DFT results

compound	symmetry	system	theory	remark	result
triclinic H3CdSI3	#1	freestanding sheet, 2-layer-thick film	LDA	doubtful	electron affinity χ 3.41 eV
ordered Hf0.75Zr0.25S0.5Se1.5	-	neutral V_{Se} center (site 6 of 6) in a sheet, 36-atom supercell	PBEsol	-	computed widest band gap in the vicinity of the Fermi level 0.830 eV; computed energy of the lowest unoccupied state relative to the highest occupied state 0.000 eV
Hf3TiC2N2	P4/mmm	neutral C vacancy (next to 6 Hf), 32-atom cell	r2SCAN	-	mean outward NN displacement Δr around the defect 0.060 Å; maximum displacement of a host atom from its unrelaxed position 0.061 Å
rhombohedral Ga13CN	#160	-	r2SCAN	-	computed E_gap 0.00 eV
trigonal CrCdTlCl6(11-20) surface	#149	film thickness 13.0 Å	HSE12	-	maximum local spin moment 2.888 μ_B
hexagonal Al3Ti4(0001) surface	#176	film thickness 6.7 Å	PBEsol	-	computed E_gap 0.00 eV
α-OsP4(010) surface	#14	film thickness 4.7 Å	HSE06	-	VBM depth below vacuum 5.68 eV
tetragonal ordered TiMo0.5W0.5Co3Pt3	#121	-	TM	-	D(E) averaged from about 0.4 eV below to about 0.4 eV above EF 0.763 states/eV per atom; spin polarization near EF -32.52 %; maximum local spin moment 1.645 μ_B